DFT results

rev-vdW-DF2//r2SCAN+rVV10 predicts that benzaldehyde adsorbed on hydroxylated monoclinic HfO2(-111), with 2.3 terminal OH and 2.3 bridging OH per nm² (adsorbed as the whole molecule, 0.76 per square nanometre) (remark: not checked against measurements) has an E_slab+ads − E_slab − E_ads,free of -1.20 eV.